Crystal; System; Functional; Shortest Ag-Ni distance from the solute [Å]; Shortest Ag-Al distance from the solute [Å]; Bader charge of the Ag solute [e]; Voronoi volume of the Ag solute [Å³]
Σ3 (111)[1-10] symmetric tilt CSL boundary in CsCl-type NiAl with Ni substituted by Ag; most stable site, one solute atom per 0.57 nm²; r2SCAN meta-GGA; 2.43; 2.51; -1.73; 13.5